HfSnS2Te2 (P-3m1), neutral Sn-on-Hf antisite, 24-atom cell by LDA (VWN) → N(E) within ~0.4 eV of EF 0.270 states/eV per atom
Ti4MoCo3 (P4/mmm, tetragonal), Sc-for-Ti substitution (Sc_Ti) (next to 4 Co, 4 Mo and 6 Ti), 1 in 16 by r2SCAN → N(E) within ~0.4 eV of EF 0.952 states/eV per atom
SrCu2O3 (Cmmm, orthorhombic) by HISS → N(E) within ~0.4 eV of EF 0.221 states/eV per atom
La3Al3TlSn2 (Cm) by r2SCAN → N(E) within ~0.4 eV of EF 0.370 states/eV per atom, ΔE_mix vs. C2/m La3Tl4Sn2 and C2/m La3Al4Sn2 25.94 meV atom⁻¹
La2Ag3CuAl4 (P-4m2), Ga substituting for Al (site 2 of 3), 25% Ga by PBEsol → N(E) within ~0.4 eV of EF 0.630 states/eV per atom
TiSi3TaC5 (P3m1) by SOGGA11 → N(E) within ~0.4 eV of EF 0.200 states/eV per atom
Ti12C3ON2 (Cmm2) by PBEsol → N(E) within ~0.4 eV of EF 0.556 states/eV per atom, GH 124.2 GPa, VRH Young's modulus 310.1 GPa, ω_max(Γ) of the simulation cell 703.1 1/cm, Poisson's ratio (Voigt–Reuss–Hill average) 0.248, polycrystalline longitudinal sound velocity 8.728 km/s
Cd3Sn2PbAs3Sb3 (Cm) by sX-LDA → N(E) within ~0.4 eV of EF 0.099 states/eV per atom
WNi2Si3 (Pmc2_1, orthorhombic) by LAK → N(E) within ~0.4 eV of EF 0.228 states/eV per atom
Ga6AlAsSb6 (R3m, rhombohedral), neutral O interstitial (O_i), 42-atom cell by r2SCAN → N(E) within ~0.4 eV of EF 0.124 states/eV per atom
Ti4SiC2Sb (P-6m2, hexagonal), neutral missing Sb atom (v_Sb), 32-atom cell by MS-B86bl → N(E) within ~0.4 eV of EF 0.505 states/eV per atom
Ti5V3Cr16 (P-43m, cubic) by r2SCAN → N(E) within ~0.4 eV of EF 0.666 states/eV per atom, ΔE_mix vs. Fd-3m TiCr2 and Fd-3m VCr2 -13.26 meV atom⁻¹
Cu2OCl2 (Fddd, orthorhombic), S-for-O substitution (S_O), 1 in 6 by PBEsol → N(E) within ~0.4 eV of EF 0.639 states/eV per atom
Ti6HfCN6 (R3m, rhombohedral) by HSE03 → N(E) within ~0.4 eV of EF 0.320 states/eV per atom
ordered In3Se1.5S2.5 (R3m, rhombohedral), Pb-for-In substitution (Pb_In) (next to 4 S), 1 in 12 by optPBE-vdW → N(E) within ~0.4 eV of EF 0.291 states/eV per atom
Ti5MoCu2 (I4/mmm, tetragonal), neutral Ti-on-Mo antisite defect (Ti_Mo), 32-atom cell by HSE06 → N(E) within ~0.4 eV of EF 0.948 states/eV per atom
HfWTi2O8 (C2, monoclinic) by r2SCAN → N(E) within ~0.4 eV of EF 0.354 states/eV per atom, spin polarization near the Fermi level 82.40 %, maximum local spin moment 0.598 Bohr magnetons
ordered HfSe1.5Te0.5 (P3m1, trigonal) by rMS-RPBEl → N(E) within ~0.4 eV of EF 0.187 states/eV per atom
TaVMn2Co4 (P4/mmm, tetragonal) by r2SCAN → N(E) within ~0.4 eV of EF 0.497 states/eV per atom, spin polarization near the Fermi level 73.62 %, maximum local spin moment 3.570 Bohr magnetons, ΔE_mix vs. Fm-3m TaMnCo2 and Fm-3m VMnCo2 6.398 meV atom⁻¹
PuNi2Si2 (I4/mmm, tetragonal), neutral missing Ni atom (v_Ni), 40-atom cell by PBEsol → N(E) within ~0.4 eV of EF 1.742 states/eV per atom, cell spin magnetic moment 0.001 Bohr magnetons, maximum local spin moment 4.671 Bohr magnetons
PtNb2S4Se2 (C2/m, monoclinic), neutral missing Nb atom (v_Nb), 27-atom cell by LDA → N(E) within ~0.4 eV of EF 0.270 states/eV per atom
Hf2ZrNi4Ge2Si2 (Imm2) by PBEsol → N(E) within ~0.4 eV of EF 0.386 states/eV per atom, GH 109.5 GPa, VRH Young's modulus 273.1 GPa, ω_max(Γ) of the simulation cell 411.5 1/cm, ΔE_mix vs. Immm Zr3Ni4Ge2Si2 and Immm Hf3Ni4Ge2Si2 6.068 meV atom⁻¹, Poisson's ratio (Voigt–Reuss–Hill average) 0.248
Y8PtSe3S4 (R-3m, rhombohedral), neutral missing Y atom (v_Y) (next to 3 S and 3 Se), 64-atom cell by HSE06 → N(E) within ~0.4 eV of EF 0.356 states/eV per atom
Ta2MoSe4Te2 (P3m1, trigonal), neutral missing Se atom (v_Se) (site 1 of 4), 36-atom cell by HSE06 (remark: doubtful: the cells may differ in a second way, such as a distortion that only some of them made, so their differences needn't come from the stated change) → N(E) within ~0.4 eV of EF 0.309 states/eV per atom